compound	case	functional	remark	result
α-cristobalite SiO2(101) with 4.9 single silanols per nm²	F atom (in F4W; bonded to W; one of 2 alike) of the adsorbed product of the step O-H* + O-WF5* → (O)2WF4* + HF (earlier: WF6 binds at O-H and loses F as HF), coverage 0.61 per nm²	r2SCAN on r2SCAN+rVV10 geometries	the product may have lower forms	Bader charge on F in the ground state -0.59 e; range of initial-state F 1s core-level shifts among like atoms (max − min) 0.05 eV
clean In0.5Ga0.5As(110)	F atom (bonded to Ga of the surface) of reacted XeF2 (split into Xe (with no bond to the surface), F (on Ga) and F (on As)), adsorbed at an areal density of 0.69/nm²	r2SCAN on r2SCAN+rVV10 geometries	the alloy is an ordered stand-in; other products may be lower	Bader charge on F in the ground state -0.74 e; Bader charge on core-ionised F, counting the hole's positive charge 0.00 e; adsorbate Bader electron gain in the core-hole state (overstates charge transfer) 0.24
CoSi2(111) without adsorbates, its outer trilayer consisting of one Co plane between two Si planes	F atom (bonded to Mo; 3.7 Å above the adsorbate-free surface's top heavy atom; one of 2 alike) of intact adsorbed MoF6, adsorbed at an areal density of 0.91/nm²	r2SCAN on r2SCAN+rVV10 geometries	partly dissociated, with a bond stretched by over 18%; at best metastable, as a reacted form is lower	Bader charge on F in the ground state -0.58 e; Bader charge on core-ionised F, counting the hole's positive charge 0.03 e; adsorbate Bader electron gain in the core-hole state (overstates charge transfer) 0.85
additional F atom in a-Ta50C25N25	in one cell, at the most stable site, with nearby atoms Ta 2.24, Ta 2.25, Ta 2.27, Ta 2.52, N 2.57 Å away	DFT-r2SCAN	a most stable site has a host atom moved to another place, and a lower one may have been missed; a learned potential made the glass	Bader charge on F -0.83 e; F partial volume (approx.) 4.1 Å³; max. displacement u_max of the host atoms (reached by N) 2.46 Å
hydroxyl-terminated α-Al2O3(0001) at a bridging OH coverage of 15.3 nm⁻²	F atom (in a molecule with no bond to the surface; bonded to Cl; accepting 2 H bonds from O; one of 2 alike) of intact adsorbed ClF3, adsorbed at an areal density of 0.73/nm²	r2SCAN on r2SCAN+rVV10 geometries	-	Bader charge on F in the ground state -0.53 e; range of initial-state F 1s core-level shifts among like atoms (max − min) 0.11 eV
additional F atom in a-Ta4N	in one simulation cell, at the energetically most favorable site, 2.21, 2.23, 2.49 and 2.55 Å from neighboring Ta atoms	DFT-r2SCAN	a most stable site has a host atom moved to another place, and a lower one may have been missed; a learned potential made the glass	Bader charge on F -0.84 e; F partial volume (approx.) 7.5 Å³; max. displacement u_max of the host atoms (reached by N) 3.05 Å
A-type La2O3	Si–F defect pair (Si_La–F_O), charge +2, on the O site with 6 La at 2.73 Å, atom: F with 5 La at 2.55 to 2.87 Å and 6 O at 2.94 to 3.23 Å, part of the defect	DFT-r2SCAN	-	ground-state Bader charge of F -0.85 e
clean NiSi(010) (Pnma setting, b the shortest axis)	F atom (bonded to Ta, and to Si of the surface) of intact adsorbed TaF5, adsorbed at an areal density of 0.89/nm²	r2SCAN on r2SCAN+rVV10 geometries	the thin slab distorts; the surface is metastable, as it has a lower form; partly dissociated, with a bond stretched by over 18%; at best metastable, as a reacted form is lower	Bader charge on F in the ground state -0.86 e; Bader charge on core-ionised F, counting the hole's positive charge -0.10 e; adsorbate Bader electron gain in the core-hole state (overstates charge transfer) 0.40